Within TPSS, Sc₄SnGeO₄ in Cmmm (remark: doubtful: it includes the strain energy of another functional's geometry) is found to have an enthalpy of mixing ΔH_mix from the I4/mmm end members Sc₂SnO₂ and Sc₂GeO₂ of 2.387 meV per atom.